Simulation summary

1. pyrite-type PbO2, under biaxial strain of +0.5% in the (001) plane: WC elastic strain energy 0.365 meV per atom, half-trace of the in-plane stress tensor (compression negative) 0.866 GPa
2. rhombohedral Y2LaB6 (space group R-3m), under biaxial strain of +2% in the (0001) plane: PET-OMat-S (machine-learned potential) elastic strain energy 4.981 meV per atom, half-trace of the in-plane stress tensor (compression negative) 2.999 GPa
3. Hg2SO4 (space group P2/c), +1.2% biaxial strain in the (001) plane: r2SCAN+D3(BJ) elastic strain energy 0.902 meV per atom, half-trace of the in-plane stress tensor (compression negative) 0.866 GPa
4. Ca2PbCl6 (space group P-31m), +1.5% biaxial strain in the (0001) plane, other dimensions held: vdW-DF-cx elastic strain energy 2.219 meV per atom, half-trace of the in-plane stress tensor (compression negative) 0.792 GPa
5. tetragonal Li5HCl4 (space group I4/mmm), uniaxial [110] strain of +2%: SevenNet-0+D3(BJ) (machine-learned potential) elastic strain energy 1.093 meV per atom, axial stress under uniaxial loading (tensile positive) 1.165 GPa
6. orthorhombic ordered Cd0.2Hg0.8Se0.2Te0.8 (space group Imm2), under biaxial strain of -1% in the (001) plane: r2SCANh elastic strain energy 0.872 meV per atom, half-trace of the in-plane stress tensor (compression negative) -0.418 GPa
7. tetragonal Al4Ni (space group I4/m), under biaxial strain of +2.4% in the (001) plane: EAM (force field) elastic strain energy 4.276 meV per atom, half-trace of the in-plane stress tensor (compression negative) 1.920 GPa
8. tetragonal CdPb4S3Se2 (space group I4/mmm), uniaxial [001] strain of -2.4%: PET-OMat-S (machine-learned potential) elastic strain energy 5.458 meV per atom, axial stress under uniaxial loading (tensile positive) -2.822 GPa
9. tetragonal AlGaAu2Y (space group P4/nmm), under biaxial strain of +1.6% in the (001) plane: PBEsol (remark: doubtful) elastic strain energy 3.000 meV per atom
10. orthorhombic ordered Hf0.2Ti0.8N (space group Immm), uniaxial [010] strain of +0.5%: GFN1-xTB (tight binding) elastic strain energy 0.365 meV per atom, axial stress under uniaxial loading (tensile positive) 1.505 GPa
11. WV4 (space group I4/m), -1% biaxial strain in the (001) plane: PET-OMAD-S (machine-learned potential) elastic strain energy 1.984 meV per atom, half-trace of the in-plane stress tensor (compression negative) -2.408 GPa
12. HfSnO4 (space group Pmn21), +1% uniaxial strain along [001]: r²SCAN elastic strain energy 0.471 meV per atom, axial stress under uniaxial loading (tensile positive) 1.357 GPa